First-principles data

Calculations on a free-standing (111) film of 6 cation layers cut from monoclinic (P21/c) HfO2 (bare, doped with 2 La for Hf and 1 O vacancy per 49 Å² cell, dopants in the middle layers) with one-shot HSE06 on r2SCAN+rVV10 orbitals and geometries (remark: not checked against measurements) yield a solution energy E<sub>sol</sub> of La from hexagonal La<sub>2</sub>O<sub>3</sub>, with release of monoclinic HfO<sub>2</sub> of 0.877 eV per La.